CuAuZnPbSe4 (space group I-4)
functional: GGA-PBEsol
lowest zone-centre optic mode frequency (negative when imaginary): 31.51 1/cm

Zn5Se2Te3 (space group R3m)
functional: Stillinger-Weber (force field)
lowest zone-centre optic mode frequency (negative when imaginary): 35.50 1/cm

ordered Ga0.25Sc0.25In0.5N (space group I4/mmm, #139), at 8 GPa
functional: PET-OMAD-S (machine-learned potential)
lowest zone-centre optic mode frequency (negative when imaginary): -67.32 1/cm

InGa2BSb4 (space group R3m, #160)
functional: r²SCAN
lowest zone-centre optic mode frequency (negative when imaginary): 33.00 1/cm

CaPtPb2O6 (space group Cmmm, #65), at 5 GPa
functional: GGA-PBEsol
lowest zone-centre optic mode frequency (negative when imaginary): 70.41 1/cm

AgSn2Te3 (space group Immm, #71)
functional: LDA
lowest zone-centre optic mode frequency (negative when imaginary): 45.74 1/cm

Fe2Co3Ge (space group P-3m1, #164), under uniaxial strain of -3% in the [0001] direction, other dimensions fixed
functional: MACE-MPA-0 (machine-learned potential)
lowest zone-centre optic mode frequency (negative when imaginary): 145.5 1/cm

CsZnTlH4 (space group I4mm, #107)
functional: HSE06
lowest zone-centre optic mode frequency (negative when imaginary): -445.0 1/cm

W2Ta (space group Cmcm, #63)
functional: EAM (force field)
lowest zone-centre optic mode frequency (negative when imaginary): 91.37 1/cm

HfNbCr4 (space group F-43m, #216)
functional: r²SCAN
lowest zone-centre optic mode frequency (negative when imaginary): 175.2 1/cm

SnVAsO6 (space group P312, #149)
functional: r²SCAN
remark: not the ground state
lowest zone-centre optic mode frequency (negative when imaginary): 179.2 1/cm

IrCu7 (space group Fm-3m, #225)
functional: GGA-PBEsol
lowest zone-centre optic mode frequency (negative when imaginary): 99.62 1/cm
electron-phonon coupling parameter: 0.153
electronic mean free path at T = 300 K: 15.91 nm